{"compound": "α-aluminum(III) oxide", "space_group": "R-3c", "system": "Ge replacing Al adjacent to La replacing Al, charge 0, spin 1/2, about C1 symmetry, nucleus: Al with 6 O at 1.80 to 2.01 Å, 3.03 Å from the atom with the most spin", "method": "HSE06", "remark": "this charge is never the stable one; the isotropic part lacks core polarization", "principal ²⁷Al hyperfine coupling of smallest magnitude [MHz]": -3.06, "principal ²⁷Al hyperfine coupling of second-largest magnitude [MHz]": -4.31, "largest-magnitude principal component of A(²⁷Al) [MHz]": -4.65}
{"compound": "aluminium nitride (AlN)", "system": "Zr replacing Al adjacent to an Al vacancy, charge -1, spin 1/2, about C1 symmetry, nucleus: Al with 4 N at 1.87 to 1.90 Å, 1.87 Å from the atom with the most spin", "method": "HSE06", "remark": "the isotropic part lacks core polarization", "principal ²⁷Al hyperfine coupling of smallest magnitude [MHz]": -27.4, "principal ²⁷Al hyperfine coupling of second-largest magnitude [MHz]": -30.4, "largest-magnitude principal component of A(²⁷Al) [MHz]": -30.9}